Simulation summary

* rhombohedral GeSb2Se4 (R3m): LAK hole effective mass (harmonic mean over directions) 0.616 m_0
* trigonal V2ScKCs2O8 (P3m1): PBE (remark: doubtful) hole effective mass (harmonic mean over directions) 3.443 m_0
* 2H-molybdenum ditelluride, 2D slab, 1 ML: LDA hole effective mass (harmonic mean over directions) 0.701 m_0
* orthorhombic ordered GaP0.4Sb0.6 (Imm2): r²SCAN hole effective mass (harmonic mean over directions) 0.111 m_0
* cubic ordered Sn0.25Si0.75C (P-43m): PBEsol hole effective mass (harmonic mean over directions) 0.592 m_0, Hill-averaged shear modulus GH 147.7 GPa, VRH Young's modulus 354.2 GPa, highest Gamma-point phonon wavenumber of the calculated cell 782.2 cm-1, ΔH_mix relative to SnC (F-43m) and SiC (F-43m) 87.66 meV/atom, Hill-averaged Poisson ratio 0.199
* trigonal SnGe2S3Se3 (P31m): PBE+D3(BJ) (remark: doubtful: the gap is so narrow that the bands may be inverted) hole effective mass (harmonic mean over directions) 0.533 m_0
* orthorhombic ordered Ca0.5Sr0.5ZrO3 (Amm2): mBJ (remark: doubtful) hole effective mass (harmonic mean over directions) 1.957 m_0
* Cd4ZnTe5 (Imm2): PBE hole effective mass (harmonic mean over directions) 0.143 m_0, Hill-averaged shear modulus GH 14.72 GPa, VRH Young's modulus 38.92 GPa
* orthorhombic SnZrSrBaO6 (Pmmm): r²SCAN (remark: doubtful) hole effective mass (harmonic mean over directions) 1.195 m_0
* Ba6SiGeO10 (I-42m): PBE (remark: doubtful) hole effective mass (harmonic mean over directions) 1.189 m_0
* rhombohedral ordered Ga0.8Al0.2Sb (R3m): PBE+D3 hole effective mass (harmonic mean over directions) 0.055 m_0
* 3R-tungsten disulphide, 2D slab, 2L: LDA hole effective mass (harmonic mean over directions) 0.910 m_0
* trigonal MgBaLi2As2O8 (P-3): PBEsol (remark: doubtful) hole effective mass (harmonic mean over directions) 3.958 m_0
* monoclinic Ga3In3AsP5 (Cm): PBEsol hole effective mass (harmonic mean over directions) 0.126 m_0, ΔH_mix relative to InGaAs2 (R3m) and InGaP2 (R3m) 10.53 meV/atom
* cubic ordered CaTe0.75Se0.25 (Pm-3m): PBEsol+D3(BJ) hole effective mass (harmonic mean over directions) 0.296 m_0, Hill-averaged shear modulus GH 30.75 GPa, VRH Young's modulus 76.28 GPa, highest Gamma-point phonon wavenumber of the calculated cell 212.1 cm-1, ΔH_mix relative to CaSe (Fm-3m) and CaTe (Fm-3m) 34.62 meV/atom, Hill-averaged Poisson ratio 0.240
* trigonal lithium gallium sulfide (P-3m1): PBEsol hole effective mass (harmonic mean over directions) 0.517 m_0, Hill-averaged shear modulus GH 35.30 GPa, VRH Young's modulus 89.52 GPa, elastic constant C11 145.2 GPa, elastic constant C12 55.40 GPa